Computed values

formula  symmetry  system  method  remark  result  experimental value
K2SbBr5  #5  -  DFT-PBEsol  without LO-TO splitting  top optical phonon 168 cm-1  -
ordered In0.8Ga0.2As  #82  neutral indium-site vacancy (V_In), 40 atoms/cell  DFT-HSE06  -  calculated widest gap near the Fermi level 0.456 eV; calculated gap between filled and empty levels 0.000 eV  In0.8Ga0.2As (alloy, F-43m): band gap 0.51 eV (film, 300 K, direct, epitaxial single crystal on (100) GaAs, n = 1e17 to 1e18 cm-3, electroreflectance)
Y2AuIn8  #65  neutral yttrium-on-indium antisite (Y_In) (site 3 of 3), 33 atoms/cell  DFT-PBEsol  -  density of states within about 0.4 eV of the Fermi level 0.432 states/eV per atom  -
LaPt  Fm-3m  (110) surface, 16.8 Å film  vdW-DF-cx  doubtful: it includes the strain energy of another functional's geometry  surface energy 1.26 J/m2  -
PbCdBr2I2  #12  -  r2SCAN+D3(BJ)  -  lattice constant a 15.19 Å; lattice constant b 4.300 Å; lattice constant c 7.572 Å  -
Cs2SrSn2S4  #12  -  DFT-r2SCAN  -  lattice constant a 18.07 Å; lattice constant b 4.144 Å; lattice constant c 8.838 Å  -
RbLiCdS2  C2/m  neutral S vacancy (5-fold site), 30-atom cell, from the pure elements  rSCAN  doubtful: it includes the strain energy of another functional's geometry  defect formation energy 3.20 eV  -
Sc4RhZnGa2  #166  -  HSE03  -  density of states within about 0.4 eV of the Fermi level 0.413 states/eV per atom  -
Li2HgSnS3Te  #8  -  DFT (LDA)  -  volume 23.6 Å³/atom  -
La3O8  #162  -  DFT-r2SCAN  -  volume 17.2 Å³/atom  -
orthorhombic Cu2GeSe3  Imm2  N substituting for Se (next to 2 Cu and 2 Ge), 1 in 15  DFT-HSE06  -  substitution energy 2.10 eV  -
HfS2  -  substitutional niobium on the hafnium site (Nb_Hf) in a sheet, 1-in-16 replacement  DFT-r2SCAN  -  lattice constant a 3.638 Å; height between the outermost atoms 2.875 Å; mean distance from the doped site to its 6 nearest neighbours 2.510 Å; change in area per atom -0.631 %  -